Computed values

Formula	Space group	Case	Functional	Remark	Result
BaSrSO	I-4m2, tetragonal	-	HSE06	-	crystal density 4.521 g/cm^3; average nearest-neighbor distance 2.647 Å; a-axis length 5.956 Å; c 11.31 Å; mean O–neighbor distance (6 nearest neighbors) 2.839 Å; mean S–neighbor distance (6 nearest neighbors) 3.036 Å
RhPt2Ga2	P-3m1, trigonal	(10-10) face, t_film = 10.7 Å	HSE12	doubtful	work function φ 4.53 eV
ordered Ca3Sn0.25Si0.75O	Im-3m, cubic	-	HSE06	doubtful: it includes the strain energy of another functional's geometry	formation energy referenced to the Pm-3m phases of Ca3SnO and Ca3SiO 2.610 meV/atom
Y6CSe5	C2/m, monoclinic	-	r²SCAN	-	a-axis length 6.961 Å; unit-cell edge length b 12.03 Å; c 6.945 Å; crystal density 5.696 g/cm^3; average nearest-neighbor distance 2.666 Å; conventional-cell β 109.4 deg
Zn2InAl2	-	(100) film, about 10 Å thick (on the ordered crystal's own axes), with Sn for the outermost In	AM05	-	calculated band-gap energy 0.00 eV
La5Ir2	C2/c, monoclinic	-	r²SCAN	-	volume per atom 30.6 Å³/atom
BaPt4Si4	I4/m, tetragonal	(100) face, t_film = 16.9 Å	r2SCAN+SOC	-	calculated band-gap energy 0.00 eV
ordered MgGa0.5Al0.5InO4	Cm, monoclinic	-	PBEsol	-	ΔH_f -2.26 eV/atom